Calculated properties

hexagonal CuGaMg (space group #189)
functional: HSEsol+SOC
density of electronic states g(E) within roughly 0.2 eV on either side of the Fermi level: 0.252 states/eV per atom